- gaseous GaHI2⁺, doublet, cation of: hydridodiiodogallium: ωB97X-D3(BJ) Ga-H distance 1.525 Å, Ga-I distance (center to ligand) 2.482 Å, H-Ga-I angle 139 degrees, I-Ga-I angle 82 degrees